Simulation summary

hydroxylated (-111) surface of monoclinic HfO2 with 2.3 terminal and 2.3 bridging OH groups per nm², Hf atom (in C8H19HfO3; bonded to 3 O, and to 2 O of the surface) of the adsorbed product of the step O-Hf(OtBu)3* + H2O → O-Hf(OH)(OtBu)2* + tBuOH (earlier: Hf(OtBu)4 binds at O-H and loses OtBu as tBuOH), at a coverage of 0.76/nm² | PBEsol ΔSCF on r2SCAN+rVV10 geometries (remark: not checked against measurements; the product may have lower forms; less sure for a transition metal in a compound) | core-level Hf 4f7/2 binding-energy shift (relative to Hf bonded to 4 O in gaseous Hf(OtBu)4): 0.25 eV